tetragonal Mn2CoRh9 in P4/mmm, no. 123 by r²SCAN -> mean atoms-in-molecules (AIM) charge on Mn 0.92 e, mean atoms-in-molecules (AIM) charge on Co 0.51 e, mean atoms-in-molecules (AIM) charge on Rh -0.26 e
Hf2Pd2Ag2InAl in P-4m2 by r²SCAN -> G-modulus 33.8 GPa, modulus of elasticity 94.1 GPa, Poisson's ratio 0.39, density 11 g/cm3, bulk modulus (K) 145 GPa, universal elastic anisotropy (AU) 5.9
orthorhombic RbBBr3 in Pnnm, no. 58 by r2SCAN+rVV10 -> Rb 4p orbital occupancy per atom 6.0, centre of gravity of the occupied Rb 4p states with respect to the top of the valence band -9.57 eV, B 2p orbital occupancy per atom 2.2, Br 4p orbital occupancy per atom 5.3, centre of gravity of the occupied Br 4p states with respect to the top of the valence band -1.85 eV
hexagonal TiTaB4 in P6/mmm, no. 191 by r²SCAN -> avg. Im ε_inter for λ from 800 to 2500 nm 24